Calculated properties

## Cs₂NpV₃F₁₂ in C2/m
r2SCAN+U results
main component V_zz of the EFG tensor at Cs: -6.22 ×10²¹ V/m²
quadrupole asymmetry parameter for cesium: 0.08
magnitude of C_Q(Cs): 0.516 MHz
Cs NQR frequency ν_NQR (highest line): 0.111 MHz

## Y₂NiSn₂ in C2/m
r2SCAN meta-GGA results
per-atom electron population of the occupied Y(4d) states: 2.1
band center ε_4d − E_F of occupied Y states: -2.05 eV
per-atom electron population of the occupied Ni(3d) states: 8.9
band center ε_3d − E_F of occupied Ni states: -1.75 eV
per-atom electron population of the occupied Sn(5s) states: 1.3
band center ε_5s − E_F of occupied Sn states: -7.80 eV

## Ti₂Mn₃Si in P6₃/mmc
r2SCAN meta-GGA results
E_f: -0.38 eV atom⁻¹

## LaNiIn in P6̄2m
r2SCAN meta-GGA results
per-atom electron population of the occupied In(5s) states: 1.2
band center ε_5s − E_F of occupied In states: -5.59 eV
per-atom electron population of the occupied In(5p) states: 2.1
band center ε_5p − E_F of occupied In states: -2.22 eV